{"formula": "HfO2", "sg": "Pca21", "case": "Sc on Hf's site next to Si on Hf's site, charge -2, spin 1/2, about C1 symmetry, nucleus: Sc with 7 O at 2.13 to 2.35 Å, part of the defect, 3.25 Å from the atom with the most spin", "xc": "DD-PBE0 on HSE06 geometries", "remark": "the electron may be partly the host's own", "net spin on the atom (in its Voronoi cell) [electrons]": 0.008}
{"formula": "tetragonal (P4mm) BaTiO3(001) sandwiched between short-circuited Pt(001) electrodes", "case": "17 cation planes thick, ending in TiO2, fcc Pt strained to fit the film, abrupt single-domain model, with Sn in place of all the outermost cations at its top interface, polarized toward the top interface", "xc": "r2SCAN+rVV10", "remark": "not checked against measurements", "out-of-plane polarization in the film's middle as a share of the bulk's [%]": 124}
{"formula": "SiC(CH3)(NCH3)2_ads → Me-amd_ads + Si_ads on the (111) face of Ni", "case": "Me-amd: N,N'-dimethylacetamidinate", "xc": "optB88-vdW//rev-vdW-DF2", "remark": "the same calculation in rev-vdW-DF2 missed its lab check; the saddle has no imaginary mode on a rigid slab", "activation barrier from the adsorbed reactant [eV]": 0.11}
{"formula": "amorphous indium gallium oxide with an atomic In:Ga ratio of 2:1", "case": "In atom (bonded to 5 O; to 6 O without the defect; 2.58 Å from the defect) at an O vacancy holding one H (charge -1; as H on metal; the missing O was bonded to 4 In; nearest metals In at 2.0 Å, In at 2.2 Å, In at 2.4 Å, In at 2.6 Å and Ga at 3.4 Å)", "xc": "LAK on r2SCAN geometries", "remark": "such values missed their lab check, which had only other elements; a learned potential made the glass; it may ionize in a larger cell; metals trap two of the electrons, and in HSE06 such forms are almost never as stable as charge +1; includes a lasting rearrangement of the glass", "quadrupole coupling C_Q of ¹¹⁵In [MHz]": 331}
{"formula": "4H-SiC", "sg": "P63mc", "case": "Li on C's site, 4H polytype, quasi-cubic (k) C site, charge +1, Li relaxed off the site, like an interstitial beside a vacancy", "xc": "HSE06 (partly with r2SCAN force constants) + T-matrix", "remark": "not checked against measurements; the defect's scattering is probably a little low; a charged defect's resonance can depend on the cell's size; from a small supercell, whose images affect the defect strongly", "lowest resonant phonon-scattering frequency (sharp or broad, from the scattering phase shifts) [THz]": 5.5}
{"formula": "W2C", "sg": "P-31m, No. 162", "case": "Be_C defect, the lowest of the inequivalent sites", "xc": "r2SCAN", "remark": "not checked against measurements", "solution energy (against bulk Be and diamond) [eV]": 1.61}
{"formula": "MgZn3Se4", "sg": "P-43m, No. 215", "case": "P_i defect, an ordered alloy, with the pure elements as reservoirs", "xc": "rev-vdW-DF2 with HSE06 band edges", "remark": "a lower state may be missing; not checked against measurements", "formation energy with Fermi level in mid gap [eV]": 2.79, "most stable charge with Fermi level in mid gap [e]": 1}
{"formula": "Si0.5Ge0.5(100)-(2×1), with one H on each dimer atom", "case": "Si atom (in C4H13N2Si; bonded to H and 2 N, and to Si of the surface) of the adsorbed product of the step Si-H* + SiH(NMe2)3 → Si-SiH(NMe2)2* + HNMe2, coverage 0.82 per nm²", "xc": "HSE06 ΔSCF on r2SCAN+rVV10 geometries", "remark": "not checked against measurements; one random arrangement of the alloy; the product may have lower forms", "core-level Si 2p3/2 binding-energy shift (relative to Si bonded to H and 3 N in gaseous SiH(NMe2)3) [eV]": -1.23}
{"formula": "gas-phase protolysis Mo((CH3)3CN)2Cl2 + CH3OH → Mo((CH3)3CN)2(CH3O)Cl + HCl", "xc": "PW6B95-D3(BJ)//ωB97X-D3(BJ)", "remark": "the same calculation in ωB97M-V missed its lab check on activation energies; the saddle lies below the separated products", "activation enthalpy at 298 K (from separated reactants, singlet path) [kJ/mol]": 33.6}
{"formula": "AlCl3 adsorbed on (111)-oriented Al3Sc with Al/Sc termination after predeposition of 10.3 Sc atoms/nm²", "case": "1.16 nm² cell", "xc": "r2SCAN+rVV10//rev-vdW-DF2", "remark": "the same calculation in rev-vdW-DF2 missed its lab check on clean surfaces; may include the slab's own magnetism; the program warned about an electronic state; an adsorbed state may be short-lived; it may split as it lands", "adsorption energy (negative if bound) [eV]": -4.34, "change in adsorption energy from the clean surface (positive if weaker) [eV]": -2.49}
{"formula": "reactant complex of the gas-phase abstraction Cu(Me-amd) + NH2 → Cu(CH3NC(CH3)NCH2) + NH3", "case": "doublet; Me-amd: N,N'-dimethylacetamidinate", "xc": "ωB97M-V//ωB97X-D3(BJ)", "remark": "not checked against measurements", "enthalpy at 298 K relative to the separated reactants [kJ/mol]": -229.5}
{"formula": "CoH(PF3)4 adsorbed on (100)-oriented CoSi with Co/Si termination after predeposition of 14.1 Si atoms/nm²", "case": "1.56 nm² cell", "xc": "r2SCAN+rVV10//rev-vdW-DF2", "remark": "the same calculation in rev-vdW-DF2 missed its lab check on clean surfaces; the slab's lower magnetic state isn't used", "adsorption energy (negative if bound) [eV]": -0.69, "change in adsorption energy from the clean surface (positive if weaker) [eV]": 0.15}
{"formula": "second TS in the aqueous Ga-P bond-breaking reaction between H3PO4 and the Ga(OH)2(H2O)-PH2 cluster model of GaP", "case": "3 further explicit waters, etchant at 1 mol/L, a path on which the metal first binds the new group; at this point: H transfer", "xc": "B3LYP-D4/C-PCM", "Ga-P distance (bond to the leaving group) [Å]": 2.370, "magnitude of the imaginary frequency [cm-1]": 1109}
{"formula": "interstitial F beneath the Si-terminated (10-11) surface of hexagonal MoSi2", "case": "the most weakly bound atom of an adsorbed layer of 5.6 F atoms/nm² (4 per cell), with the others left on the surface, most stable site 2.15 to 4.3 Å deep", "xc": "BEEF-vdW on rescaled rev-vdW-DF2 geometries", "remark": "the same calculation in rev-vdW-DF2 missed its lab check on pure metals; metastable, as a structure with a displaced host atom lies lower", "energy relative to F on the surface [eV]": 5.20}
{"formula": "amorphous form of In2O3", "case": "O atom (bonded to 4 In; 3.61 Å from the defect) at interstitial H (charge -1; as a hydroxyl; nearest metals In at 2.6 Å, In at 2.7 Å, In at 2.8 Å, In at 3.5 Å and In at 3.6 Å)", "xc": "r2SCAN", "remark": "such values missed their lab check; a learned potential made the glass; the structure isn't a minimum in HSE06; it may ionize in a larger cell; metals trap two of the electrons, and in HSE06 such forms are almost never as stable as charge +1; includes a lasting rearrangement of the glass; the sign means little, as η is near 1", "quadrupole coupling C_Q of ¹⁷O [MHz]": -2.47, "field-gradient asymmetry η": 0.94}
{"formula": "reaction Ir(cod)(Cp)* → Ir(Cp)* + cod* on Ir(211) precovered with 5.5 H per nm²", "case": "1.82 nm² cell, cod: 1,5-cyclooctadiene", "xc": "rev-vdW-DF2", "remark": "this method missed its lab check on clean surfaces' barriers; the barrier may be far too high, as the path may not begin at the reactant's lowest pose; the clean surface was searched harder than the layer; DFT didn't follow the whole path; the clean surface's value is doubtful", "energy of the transition state less that on the clean surface, both relative to the gas [eV]": -1.45}
{"formula": "monoclinic ZrO2", "sg": "P21/c, No. 14", "case": "Ti_Zr-Y_Zr, charge 0, spin 1/2, about C1 symmetry, nucleus: Y with 7 O at 2.16 to 2.47 Å, part of the defect, 4.61 Å from the atom with the most spin", "xc": "HSE06", "remark": "a lower, rearranged state exists", "net spin on the atom (in its Voronoi cell) [electrons]": 0.004, "net s spin on the atom (in its PAW sphere) [electrons]": 0.001, "net p spin on the atom (in its PAW sphere) [electrons]": 0.004, "net d spin on the atom (in its PAW sphere) [electrons]": 0.002, "net f spin on the atom (in its PAW sphere) [electrons]": 0.001}
{"formula": "diffusion of the interstitial B along the (114)[1-10] symmetric tilt grain boundary in C11b WSi2", "xc": "RPBE", "remark": "not checked against measurements", "segregation energy from the same defect in bulk WSi2 (negative if bound) [eV]": -1.78}
{"formula": "interstitially incorporated P in amorphous Ti37Al27C36", "case": "relaxed from the largest voids, mean over sites", "xc": "RPBE on r2SCAN geometries", "remark": "the same calculation in r2SCAN missed its lab check; a learned potential made the glass; an estimate, as the glass settled further at some sites; single hops understate the barrier to diffusion", "solution energy at the easiest hop's saddle (against bulk P) [eV]": 0.60}
{"formula": "clean GaN(10-10) slab", "case": "band of the antisymmetric N-C stretch of CH3 bonded to N (mixed with the rock of CH3 bonded to N; the lower in wavenumber of 2 such; 3 modes per cell) at the reacting site after the step Hf(NMe2)4 → Hf(NMe2)3* + NMe2*, 1.0 nm² cell", "xc": "r2SCAN+rVV10", "remark": "the product may have lower forms", "harmonic wavenumber (intensity-weighted mean) [cm-1]": 1054, "harmonic wavenumber with D in place of H [cm-1]": 823}
{"formula": "cubic Sc2O3", "sg": "Ia-3", "case": "F on O's site next to Mg on Sc's site, charge 0, on the Sc site with 6 O at 2.12 Å", "xc": "r2SCAN", "Bader charge of O (mean over 2 atoms 3.2 Å from the defect's centre) [e]": -1.38, "Bader charge of O (mean over 2 atoms 3.5 Å from the defect's centre) [e]": -1.38, "Bader charge of Sc (mean over 2 atoms 4.0 Å from the defect's centre) [e]": 2.07, "Bader charge of O (one atom 4.9 Å from the defect's centre) [e]": -1.37}
{"formula": "NbAl3", "sg": "I4/mmm, No. 139", "case": "B_i defect, most stable site, B next to 4 Al and 2 Nb, B taken from B2H6 with release of H2", "xc": "r2SCAN+rVV10 on rescaled r2SCAN geometries", "remark": "not checked against measurements", "solution energy (without zero-point energy) [eV]": 1.71, "solution energy (with zero-point energy from r2SCAN) [eV]": 1.40}
{"formula": "cuprite Cu2O", "case": "Na_Cu-Zn_Cu, charge +1", "xc": "r2SCAN", "remark": "such values missed their lab check", "initial-state O 1s binding-energy shift from the perfect crystal (one atom 0.9 Å from the defect's centre) [eV]": 0.02, "initial-state O 1s binding-energy shift from the perfect crystal (one atom 3.2 Å from the defect's centre) [eV]": 0.74, "initial-state O 1s binding-energy shift from the perfect crystal (one atom 3.7 Å from the defect's centre) [eV]": -0.54, "initial-state O 1s binding-energy shift from the perfect crystal (one atom 4.1 Å from the defect's centre) [eV]": 0.60, "initial-state O 1s binding-energy shift from the perfect crystal (one atom 4.2 Å from the defect's centre) [eV]": 0.58}
{"formula": "amorphous indium zinc oxide with an atomic In:Zn ratio of 1:3", "case": "O atom (bonded to 2 In and 2 Zn; 3.73 Å from the defect) at interstitial H (charge -1; as H on metal; nearest metals Zn at 1.6 Å, Zn at 2.4 Å, Zn at 2.4 Å, Zn at 2.7 Å and Zn at 3.2 Å)", "xc": "HSE06 on r2SCAN geometries", "remark": "such values missed their lab check; a learned potential made the glass; usually not the lowest form at this charge; includes a lasting rearrangement of the glass", "quadrupole coupling C_Q of ¹⁷O [MHz]": -2.53}